Simulation summary

* zirconium carbide in Fm-3m, (110)[1-10] shear loading, all other σij = 0: r2SCAN lowest phonon frequency on a small supercell's q-grid at shear strain γ = 7% (zone-center acoustic modes omitted, negative for an unstable mode) 4.08 THz, lowest phonon frequency on a small supercell's q-grid at shear strain γ = 10.5% (zone-center acoustic modes omitted, negative for an unstable mode) 0.80 THz
* ordered GeSe0.75S0.25 in P-1, Mg replacing Ge, ordered alloy, 2i site coordinated by 1 S and 2 Se, average bond length 2.53 Å, elemental reservoirs: r2SCAN+rVV10 with HSE06 band edges (remark: not checked against measurements) midgap formation energy -1.82 eV, most stable charge state with the Fermi level at midgap 0.00 e
* conversion of adsorbed Ti(CH3)Cl3 and adsorbed hydrogen into adsorbed Ti(CH3)Cl2 and adsorbed HCl on Si/Ti-terminated Ti5Si3(0001): optB88-vdW//rev-vdW-DF2 (remark: the same calculation in rev-vdW-DF2 missed its lab check; the program warned about an electronic state; probably too high; no saddle, and the path may rise further) forward barrier on the proposed reaction coordinate, measured from the reactants adsorbed apart from each other 3.51 eV
* F/NH-terminated β-Si3N4(0001) (6.0 F/nm², 6.0 NH/nm²), etch step (*N)2SiF2 + HF(g) + NH3(g) → (*N)SiF3 + *NH + NH3(g) (HF breaking the Si-N back bond, with NH3 as the proton's relay; once the site has reacted with 1 HF; the site also has a dative bond to *NH2), periodic slab with a lateral area of 1.50 nm²: r2SCAN+rVV10 (remark: so low a frequency is only rough) lower bound on the imaginary frequency of the transition state 64 cm-1
* rock-salt Zn0.67Mg0.33O with 4.17% Hf substitution and 4.17% compensating cation vacancies (both per cation site), 0 GPa, Zn28Mg16Hf2O48 quasirandom supercell, single configuration: HSE06 on r2SCAN+rVV10 geometries (remark: this method missed its lab check) calculated VBM–CBM gap (counting any defect levels) 3.72 eV
* additional N atom in a-Ta50N32O18, in one cell, highest saddle point of the easiest endless diffusion path, with Ta neighbours at 1.98, 2.03, 2.08 and 2.13 Å, ZPE neglected: PBEsol on rescaled r2SCAN geometries (remark: not checked against measurements; an unconverged hop may be higher; exchange with the host's own atoms wasn't searched, and may be easier; for H in metallic glasses such barriers are mostly above the measured ones; a learned potential made the glass) activation energy for permeation per atom relative to N2 gas 0.00 eV
* wurtzite gallium nitride in P63mc, complex formed by Fe replacing Ga and a N self-interstitial, charge +2, spin 2, about C1 symmetry, nucleus: Ga with 4 N at 1.93 to 1.96 Å, 3.2 Å from the atom with the most spin, mean of 2 alike: PBEsol on HSE06 geometries (remark: may be spin-contaminated) CQ(⁶⁹Ga) -7.49 MHz, atomic spin population (Voronoi partitioning) 0.014 electrons
* reaction Pt(CH3)3(Cp)* → Pt(CH3)3* + (Cp)* on Si-terminated PtSi(011) (axes b < a < c) precovered with 17.7 Pt per nm², simulation cell of 1.58 nm² in the surface plane: RPBE//rev-vdW-DF2 (remark: an adsorbed state may be short-lived; the barrier may be far too high, as the path may not begin at the reactant's lowest pose; the surface itself rearranges) activation energy from the adsorbed reactant 0.72 eV
* α-Al2O3 in R-3c, Si on Al's site next to Y on Al's site, charge 0, spin 1/2, about C3 symmetry: r2SCAN on HSE06 geometries (remark: this charge is never the stable one) combined contribution of all aluminum atoms to the net spin magnetisation 0.02 electrons, combined contribution of all oxygen atoms to the net spin magnetisation 0.43 electrons, combined contribution of all silicon atoms to the net spin magnetisation 0.48 electrons, combined contribution of all yttrium atoms to the net spin magnetisation 0.06 electrons
* amorphous ternary oxide containing indium and zinc in a mole ratio of 1 to 2, O atom (bonded to 2 In and 2 Zn; 3.13 Å from the defect) at an O vacancy holding two H (charge 0; as two H on metals; the missing O was bonded to 1 In and 3 Zn; nearest metals Zn at 1.9 Å, Zn at 2.0 Å, In at 2.1 Å, Zn at 2.7 Å and Zn at 2.9 Å): LAK on r2SCAN geometries (remark: such values missed their lab check; a learned potential made the glass) C_Q(¹⁷O) 2.93 MHz
* elementary step OCCH2CC(O)O* + * → CH2CC(O)O* + CO* on Ir(100): RPBE//rev-vdW-DF2 (remark: not checked against measurements) reaction energy at infinite separation of the adsorbed species -0.93 eV
* reaction Ru(acac)2(CO)2* → Ru(acac)(CO)2* + acac* on Ru(0001) precovered with 7.5 O per nm², 1.59 nm² cell, acac: acetylacetonate: harmonic transition-state theory on RPBE//rev-vdW-DF2 (remark: only an estimate, as no saddle converged; may be too fast, as any rise to the separated fragments isn't counted; the reactant is unbound in this method, so this means little) decadic logarithm of the forward rate coefficient in s⁻¹ at 200 °C 6.0, decadic logarithm of the forward rate coefficient in s⁻¹ at 300 °C 7.4, decadic logarithm of the forward rate coefficient in s⁻¹ at 400 °C 8.4